* C adatom on Al(110): RPBE (remark: not checked against measurements) adsorption energy relative to the free atom (negative = bound) -6.374 eV